Simulation summary

transition-state theory on r²SCAN+rVV10 run on clean Mo(110) surface, reaction Mo(CO)6 → Mo(CO)5* + CO* at a full inhibitor layer of acetic acid (bound by AcOH → C2H3O* + O* + ½ H2; 3.9 per nm²), less one molecule per cell,, 1.54 nm² cell, gas at 10 Pa (remark: not checked against measurements; from a constrained structure, not a true saddle; no saddle was found; with estimated vibrations) finished: log10 of the forward rate per site in s⁻¹ at 250 °C, ignoring the reverse reaction = 4.2
transition-state theory on r²SCAN+rVV10 run on clean TiN(100) surface, reaction Mo(CO)6 → Mo(CO)5* + CO* at a full inhibitor layer of bis(dimethylamino)dimethylsilane (bound by SiMe2(NMe2)2 → SiC4H12N* + C2H6N*; 1.1 per nm²), 1.78 nm² cell, gas at 10 Pa (remark: not checked against measurements; no saddle was found; the products lie above the transition state; with estimated vibrations) finished: log10 of the forward rate per site in s⁻¹ at 250 °C, ignoring the reverse reaction = 0.9